DFT (PBE) gives IrPtAl2 in P4/mmm (+2% biaxial strain parallel to (001)) a lowest optical phonon frequency at Γ (imaginary shown as negative) of 54.43 cm^-1.
DFT (LDA) gives Li2HfO3 in C2/m (+1% biaxial strain parallel to (001)) a lowest optical phonon frequency at Γ (imaginary shown as negative) of 219.1 cm^-1, a mean high-frequency relative permittivity of 3.791 and a polarization-averaged long-wavelength refractive index of 1.947.
PET-MAD-S 1.6 (machine-learned potential) gives Li2Au in I4/mcm a lowest optical phonon frequency at Γ (imaginary shown as negative) of 62.59 cm^-1.
MACE-MPA-0 (machine-learned potential) gives TiWCo2 in P4/mmm a lowest optical phonon frequency at Γ (imaginary shown as negative) of 122.8 cm^-1.
MACE-MPA-0 (machine-learned potential) predicts that Au3Ni3Sn2 in P-6m2 has a lowest optical phonon frequency at Γ (imaginary shown as negative) of 34.62 cm^-1.
DFT (PBE) gives sellaite (MgF2) (+0.8% uniaxial deformation along [110]) a lowest optical phonon frequency at Γ (imaginary shown as negative) of 93.49 cm^-1, a mean high-frequency relative permittivity of 1.970 and a polarization-averaged long-wavelength refractive index of 1.403. In the lab, unstrained MgF2 (P42/mnm) shows a refractive index of 1.389 (polycrystal, at 587.6 nm). In the lab, unstrained MgF2 (rutile, P42/mnm) shows an electronic permittivity of 1.9.
DFT (PBEsol) predicts that Sr3Si2P4 in C2/c has a lowest optical phonon frequency at Γ (imaginary shown as negative) of 67.39 cm^-1.
DFT (PBE) predicts that ScInGa2N4 in Pm has a lowest optical phonon frequency at Γ (imaginary shown as negative) of 98.35 cm^-1 and a mean high-frequency relative permittivity of 6.720.
SevenNet-0 (machine-learned potential) predicts that CoCu3 in Cmmm has a lowest optical phonon frequency at Γ (imaginary shown as negative) of 103.3 cm^-1.
DFT (LDA) gives Al4Se3S in P3m1 a lowest optical phonon frequency at Γ (imaginary shown as negative) of 21.92 cm^-1.
DFT (PBE) predicts that KCuH3 in I4/mcm (-1.5% biaxial strain parallel to (001)) has a lowest optical phonon frequency at Γ (imaginary shown as negative) of -425.9 cm^-1.
PET-OMat-S (machine-learned potential) predicts that SnGe4Pb in P3m1 has a lowest optical phonon frequency at Γ (imaginary shown as negative) of 31.12 cm^-1.
GFN1-xTB (tight binding) gives 3R-MoS2 in R3m (uniaxially strained by +3.6% along [11-20], zero transverse strain) (remark: doubtful: it relaxed to a cell whose proportions differ from the given one's by over 8%) a lowest optical phonon frequency at Γ (imaginary shown as negative) of 226.6 cm^-1.
PET-OMat-S (machine-learned potential) predicts that RhNiAl2 in C2/m has a lowest optical phonon frequency at Γ (imaginary shown as negative) of 144.2 cm^-1.
DFT (PBEsol) gives Ga3AlN4 in P3m1 a lowest optical phonon frequency at Γ (imaginary shown as negative) of 107.2 cm^-1, a mean high-frequency relative permittivity of 5.457, a polarization-averaged long-wavelength refractive index of 2.336 and a linear birefringence (e-ray index minus o-ray index) of 0.035.
MACE-MPA-0 (machine-learned potential) predicts that TaSbSe5 in I4mm has a lowest optical phonon frequency at Γ (imaginary shown as negative) of -40.59 cm^-1.
PET-OMat-S (machine-learned potential) gives PbFe2TiO6 in R3 a lowest optical phonon frequency at Γ (imaginary shown as negative) of 80.22 cm^-1.
MACE-MPA-0 (machine-learned potential) predicts that CrFePt3Ni3 in P-4m2 has a lowest optical phonon frequency at Γ (imaginary shown as negative) of 90.30 cm^-1.
DFT (PBE) gives TiO2 in Fd-3m (under 4.5 GPa) a lowest optical phonon frequency at Γ (imaginary shown as negative) of -121.3 cm^-1, a mean high-frequency relative permittivity of 3.185, a polarization-averaged long-wavelength refractive index of 1.784 and a linear birefringence (e-ray index minus o-ray index) of 0.000. As measured, TiO2 (phase not stated) at ambient pressure has a refractive index of 2.5 (white pigment). As measured, TiO2 (rutile, P42/mnm) at ambient pressure has an electronic permittivity of 7.37 (weighted mean over directions) and a size of the birefringence of 0.287 (visible).
MACE-MPA-0 (machine-learned potential) gives InGa4BN6 in P3m1 a lowest optical phonon frequency at Γ (imaginary shown as negative) of -125.3 cm^-1.
PET-OMat-S (machine-learned potential) predicts that MgCdCu2O4 in Pm has a lowest optical phonon frequency at Γ (imaginary shown as negative) of 58.09 cm^-1.
PET-MAD-S 1.6 (machine-learned potential) gives RbNbO3 in P4mm a lowest optical phonon frequency at Γ (imaginary shown as negative) of 110.4 cm^-1.
MACE-MPA-0+D3(BJ) (machine-learned potential) predicts that Bi3GaO6 in R3 has a lowest optical phonon frequency at Γ (imaginary shown as negative) of 77.76 cm^-1.
SevenNet-0 (machine-learned potential) gives Ba3ZrOsO7 in I4mm a lowest optical phonon frequency at Γ (imaginary shown as negative) of 55.64 cm^-1.